Calculated properties

Crystal  Symmetry  Case  Functional  Remark  Result
amorphous In-Ga-Zn-O (In:Ga:Zn = 1:1:4)  -  Zn atom (with a share of the trapped electrons; neighbours O at 1.98, 2.04 and 2.07 Å; nearest metal Zn at 2.60 Å; 1.57 Å from the defect) at an O vacancy (charge 0; the missing O was bonded to 4 Zn; nearest metals Zn at 1.6 Å, Zn at 1.9 Å, Zn at 1.9 Å, Zn at 3.0 Å and In at 3.6 Å)  DFT (r2SCAN)  a learned potential made the glass  gain of s electrons in the atom's sphere (relative to the same atom without the defect) 0.07
wurtzite GaN  P63mc  Ca on Ga's site next to P on N's site, net spin 1 μB at charge +2 and 0 μB at charge +1, in a metastable form at charge +2  HISS  it has rearranged away from the named sites; one charge is never the lowest (negative U); such values missed their lab check  relaxation energy (charge +2, from the geometry of charge +1) 0.68 eV; Huang Rhys factor (charge +2, from the geometry of charge +1) 19; effective phonon energy (charge +2, along the +2/+1 configuration coordinate) 31 meV; relaxation energy (charge +1, from the geometry of charge +2) 0.83 eV; Huang Rhys factor (charge +1, from the geometry of charge +2) 20; effective phonon energy (charge +1, along the +2/+1 configuration coordinate) 36 meV
zinc-blende GaAs  F-43m  Si on As's site next to a vacancy of As, charge 0, C1 symmetry, local vibrational mode: the 2nd highest of 3  DFT (r2SCAN)  -  harmonic wavenumber 402 cm-1; harmonic wavenumber (64-site cell, one k-point) 397 cm-1; harmonic wavenumber (³⁰Si in place of ²⁸Si at the defect's Si) 391 cm-1
amorphous In-Zn oxide (In:Zn = 1:3)  -  O atom (bonded to 2 In and 1 Zn; 3.97 Å from the defect) at an O vacancy with one H 2.2 Å away (charge -1; as H on metal; the missing O was bonded to 1 In and 3 Zn; the metals nearest to the vacant site are Zn at 1.6 Å, In at 1.9 Å, Zn at 2.1 Å, Zn at 2.2 Å and Zn at 3.2 Å)  DFT (r2SCAN)  not checked against measurements; a learned potential made the glass; the structure isn't a minimum in HSE06; it may ionize in a larger cell; metals trap two of the electrons, and in HSE06 such forms are almost never as stable as charge +1; without the cell's charged background, about 0.2 eV higher per unit of positive charge; with the core hole its sign may differ  initial-state O 1s binding-energy shift (relative to its element's mean in the defect-free film) -0.42 eV; initial-state O 1s binding-energy shift (relative to the same atom without the defect) -0.17 eV
bare Rh(111)  -  band of the symmetric Rh-O stretch of O bonded to C and three Rh (mixed with the skeletal bend at Rh bonded to O and 9 Rh; one mode per cell) at the reacting site before the step OMe* + H* → MeOH (earlier: MeOH dissociates at a bond to H), 1.0 nm² cell  r2SCAN+rVV10  -  mean length of the stretching bonds 2.133 Å; Cartesian force constant between the bond's two atoms (along the bond) 4.4 eV/Å²; share of the named motion in the band 53 %
quartz (SiO2)  P3221  nearest-neighbor S(O)–Zr(Si) pair, charge +1, spin 1/2, about C1 symmetry, nucleus: Si with 3 O at 1.60 Å and 1 S at 2.13 Å, 2.13 Å from the atom with the most spin  r2SCAN on HSE06 geometries  -  net spin on the atom (in its Voronoi cell) 0.004 electrons
the first transition state in the aqueous cleavage of the Si-Ge bond of Si(GeH3)2(OH)-GeH3 (a cluster model of SiGe) by F⁻ with NH4⁺  -  3 further explicit waters, etchant at 1 mol/L, its parts already together, associative path; at this point: Si-F forms  ωB97M-V/SMD//B3LYP-D4  the vibrations don't confirm a saddle  Si-Ge Wiberg bond order (bond to the leaving group) 0.95; intrinsic atomic orbital charge on the central Si 0.62 e; intrinsic atomic orbital charge on the leaving Ge 0.20 e; Si-F Wiberg bond order (forming bond) 0.12
amorphous Ga-Zn oxide (Ga:Zn = 1:5)  -  O atom (bonded to 1 Ga and 3 Zn at 1.91 to 2.04 Å), defect-free, quenched sample 4  r2SCAN with semicore states  such values missed their lab check; a learned potential made the glass  quadrupole coupling C_Q of ¹⁷O 1.45 MHz
x = 1.5 composition of a-SiOₓ modeled by Si44O66  -  one NH3 molecule  transition-state theory on r2SCAN+rVV10  not checked against measurements; the glass is a bond-switching model; for the intact gas, which may also react with the glass; uncertain by an order of magnitude or more; a real film may be far more permeable; in some cells a lower path may be missing, or the gas only turns or shifts at the saddle, or one of the path's saddles is unconfirmed, so the barrier may be too low  log10 of the permeability in mol/(m s Pa) (dilute gas, 200 °C, median over 5 cells) -24.3; log10 of the permeability in mol/(m s Pa) (dilute gas, 400 °C, median over 5 cells) -21.8; log10 of the permeability in mol/(m s Pa) (dilute gas, 900 °C, median over 5 cells) -18.8
m-HfO2  -  nearest-neighbor Ti(Hf)–v(O) pair, ground-state configuration in each charge state  DFT (r2SCAN)  the supercell may bias an open shell's anisotropy; not checked against measurements  slope of the formation energy with tensile biaxial strain in the (001) plane (charge 0) 46 meV/%; slope of the formation energy with tensile strain under uniaxial stress along [100] (charge 0) 3 meV/%
H-covered AlN(000-1)  -  reaction GaCl3(g) + H* → GaCl2* + HCl(g) (exchange with a surface group; the molecule's Cl atom bonds to the surface group's H atom, and the rest of the molecule stays on the surface) at a surface N atom, H on three top atoms in four, 1.00 nm² cell  RPBE//r2SCAN+rVV10  not checked against measurements  reaction energy (from the separated reactants to the separated products) 0.39 eV
β-Si3N4(0001) slab covered with 6.0 F/nm² and 6.0 NH/nm²  -  etch step (*N)2SiF2 + FNO(g) → (*N)SiF3 + *N(NO) (FNO breaking the Si-N back bond; once the site has reacted with 1 HF; the site also has a dative bond to *NH2), supercell cross-section 1.50 nm²  r2SCAN+rVV10  not checked against measurements; other bonds change too  reaction energy (from the separated reactants to the product, at the best site found) -0.83 eV
alpha-Al2O3  R-3c  nearest-neighbor Ca(Al)–Si(Al) pair, charge +1, spin 1/2, about C1 symmetry, nucleus: Si with 6 O at 1.80 to 1.84 Å, part of the defect, 5.28 Å from the atom with the most spin  hybrid DFT (HSE06)  -  net spin on the atom (in its Voronoi cell) 0.000 electrons
reaction AlH3(N(CH3)3)* → AlH3* + N(CH3)3* on Al/Cu-terminated η2-CuAl(001) (axes b < c < a)  -  -  r2SCAN+rVV10//rev-vdW-DF2  the same calculation in rev-vdW-DF2 missed its lab check; the saddle has no imaginary mode on a rigid slab  activation barrier from the adsorbed reactant 1.53 eV; energy of the transition state relative to the gas-phase reactant -0.95 eV
interstitial O near the interface of amorphous Al2O3 on amorphous InGa3Zn2O8  -  0.2 Å into the amorphous InGa3Zn2O8 from interface 1, bonded to 1 O at charge +2, bonded to 2 Ga + 2 Zn at charge -2  HISS  one site in one model; a metastable level in HSE06; its depth differs with its charge; the same calculation in HSE06 missed its lab check  transition level above valence band of amorphous InGa3Zn2O8 (-1/-2) 2.19 eV
bixbyite In2O3  -  nearest-neighbor N(O)–v(In) pair, charge +1, spin 1/2, on the In site with 6 O at a mean 2.19 Å, about C1 symmetry, nucleus: In with 6 O at 2.15 to 2.33 Å, 3.49 Å from the atom with the most spin  r2SCAN on HSE06 geometries  this charge is never the stable one  quadrupole coupling eQVzz/h of ¹¹⁵In 181 MHz; net spin on the atom (in its Voronoi cell) 0.003 electrons
ordered Hf0.5Zr0.5O2  Pc  nearest-neighbor Al(Zr)–F(O) pair, ordered alloy, lowest-energy configuration for each charge state  DFT (r2SCAN)  the supercell may bias an open shell's anisotropy; not checked against measurements  lowest principal value of the elastic dipole (positive if it expands the crystal) (charge -1, Fermi level at the valence band top) -5.3 eV; middle principal value of the elastic dipole (positive if it expands the crystal) (charge -1, Fermi level at the valence band top) -0.2 eV; highest principal value of the elastic dipole (positive if it expands the crystal) (charge -1, Fermi level at the valence band top) 4.7 eV
InAlP2 (P-4m2) with Zn on 6.25% of the In sites (6.8×10²⁰ cm⁻³)  -  ordered alloy, periodic array of neutral dopants, at the undoped r2SCAN lattice, no spin-orbit coupling  LAK on r2SCAN geometries  the same calculation in HSE06 missed its lab check  optical effective mass of the holes 0.709 m_e; unscreened plasma energy 1.15 eV
amorphous SiO2 on amorphous InGaZnO4 (model 2)  -  O atom (bonded to 2 Si at 1.61 to 1.65 Å with an angle of 142°; 2.7 Å from the defect's centre; 1.0 Å into the amorphous SiO2 from the interface) at an O vacancy with added N (charge 0; spin moment 1 μB; 1.8 Å into the amorphous SiO2 from the interface) in a stack  HSE06 ΔSCF  atoms' shifts narrowly missed their lab check; one small model of the interface; the mean of any spin-split line; includes this model's interface dipole  core-level O 1s binding-energy shift (relative to the mean line inside the amorphous InGaZnO4 without the defect) 1.34 eV
HfSiO4  I41/amd  N on O's site next to P on Si's site, charge -1, spin 1/2, about C1 symmetry, nucleus: O with 1 Si at 1.61 Å and 2 Hf at 2.18 to 2.19 Å, 2.19 Å from the atom with the most spin, the lower in isotropic coupling's size of 2 such  PBEsol on HSE06 geometries  this charge is never the stable one; not a gapped ground state in this method; the sign means little, as η is near 1  quadrupole coupling eQVzz/h of ¹⁷O -2.50 MHz
reaction Ir(hfac)(CO)2* → Ir(hfac)(CO)* + CO* on Ir(111) precovered with 7.4 Si per nm²  -  1.61 nm² cell, hfac: hexafluoroacetylacetonate  harmonic transition-state theory on RPBE//rev-vdW-DF2  the surface itself rearranges; the barrier may be too high, as the path starts above the reactants' lowest state; may be too fast, as any rise to the separated fragments isn't counted  log10 of the forward rate constant in s⁻¹ (200 °C) -1.4; log10 of the forward rate constant in s⁻¹ (300 °C) 1.4; log10 of the forward rate constant in s⁻¹ (400 °C) 3.3
P42/nmc-phase Hf0.5Zr0.5O2 whose cation sites are 6.25% La and whose anion sites are 3.12% H  -  stress-free, Hf15Zr15La2O62H2 SQS supercell, one configuration  r2SCAN+rVV10  this method missed its lab check; linear only in small fields  mean static permittivity (at fixed strain) 69.9; lowest principal static permittivity (at fixed strain) 20.9; middle principal static permittivity (at fixed strain) 65.4; highest principal static permittivity (at fixed strain) 123.5
adsorbate-free Mo(110)  -  band of the bend of CH bonded to two C and two Mo (mixed with the C-C stretch of CH bonded to two C and two Mo; C-C stretch of CH bonded to two C and Mo; the 5th highest in wavenumber of 7 such; one mode per cell) at the reacting site before the step C5H5* → C5H4* + H* (earlier: Cp is adsorbed alone), supercell cross-section 1.1 nm²  DFT (PBEsol)  not checked against measurements  infrared intensity (per cell, field normal to the surface) 3.1 km/mol
amorphous In-Ga-Zn oxide (In:Ga:Zn = 1:2:1)  -  O atom (bonded to 2 Ga and 1 Zn; to 1 In, 2 Ga and 1 Zn without the defect; 2.36 Å from the defect) at an O vacancy (charge +2; the missing O was bonded to 2 Ga and 1 Zn; nearest metals Ga at 1.9 Å, Zn at 2.3 Å, Ga at 2.6 Å, Zn at 3.2 Å and Zn at 3.2 Å)  DFT (r2SCAN)  not checked against measurements; a learned potential made the glass; without the cell's charged background, about 0.2 eV higher per unit of positive charge; with the core hole its sign may differ  initial-state O 1s binding-energy shift (relative to its element's mean in the defect-free film) 0.36 eV; initial-state O 1s binding-energy shift (relative to the same atom without the defect) 0.22 eV
amorphous In-Zn oxide (In:Zn = 1:5)  -  O atom (bonded to 1 In and 3 Zn; 3.33 Å from the defect) at two interstitial H from a split H2 (charge 0; as one H on metal and a hydroxyl; the metals nearest to either H are Zn at 1.6 Å, Zn at 2.4 Å, Zn at 2.5 Å, In at 2.6 Å and In at 2.7 Å)  LAK on r2SCAN geometries  such values missed their lab check; a learned potential made the glass; includes a lasting rearrangement of the glass  quadrupole coupling C_Q of ¹⁷O -1.94 MHz
amorphous Hf2Si2O5N2  -  reaction Si-O + NH3 → Si-NH2 + H-O of one molecule with one Si-O bond, at one 1.6 Å bond picked as typical, with the attacked Si bonded to 2 O and 2 N, and the leaving O to 1 Si and 2 Hf at angles of 94° and 154° to the bond, at the transition state  r2SCAN+rVV10  a learned potential made the glass; other bonds change too; the highest of 3 saddles; a higher saddle may lie on the way  distance from the attacked Si to the leaving O 2.10 Å; distance from the attacked Si to the molecule's N 1.89 Å; distance from the molecule's N to the transferred H 2.47 Å; distance from the leaving O to the transferred H 1.03 Å
4H-SiC  -  nearest-neighbor Be(Si)–S(C) pair, 4H polytype, charge +1, spin 1/2, on the hexagonal site of Si and the quasi-cubic site of C, about C1 symmetry, nucleus: C with 4 Si at 1.88 to 1.90 Å, 2.97 Å from the atom with the most spin  r2SCAN on HSE06 geometries  -  net spin on the atom (in its Voronoi cell) 0.069 electrons
NiSi (nickel silicide)  Pnma  (100) cleavage, MnP prototype, lattice b < a < c, step-terminated cut, 6.49 × 6.49 Å cell, cell angle 118°  DFT (r2SCAN)  not checked against measurements; may depend on the slab's thickness  relaxed work of separation (both faces together, for the lowest structure found in r2SCAN) 4.28 J/m²
ordered GeSe0.25S0.75  P-1  Ta(Ge), alloy with ordered site occupancy, 2i crystallographic site with 3 adjacent sulfur atoms, 2.44 Å away on average  hybrid DFT (HSE06)  a charge may not be stable  highest stable charge 3 e; lowest stable charge -2 e
interstitial metal atom, Zr, in a-SiN:H with hydrogen concentration of 20 at.%  -  in the 0 charge state, mean over the most stable site of each cell  DFT (r2SCAN)  the glass is a bond-switching model; the guest binds to a flaw of the glass in some cells  Bader charge of Zr 2.35 e; net spin moment 0.0 μB
bare RuAl(110)  -  ordered monolayer of the carboxylic acid C13H26O2 (R-COOH → RCOO* + ½ H2, R = dodecyl), 3.99 molecules per nm², 1 per cell  rev-vdW-DF2  this kind of calculation missed its lab check; r2SCAN+rVV10's magnetism here may be an artefact  monolayer thickness (from the uncoated surface's top atom to the molecules', not counting H) 13.9 Å
Mn_6/O-TiN(111) (full O layer on the next N sites)  -  before reaction with the surface  RPBE  the same calculation in r2SCAN+rVV10 missed its lab check; a larger cell may hold a lower, longer shape; an idealized termination  energy of the heaped or upright form less the flat-lying form -0.46 eV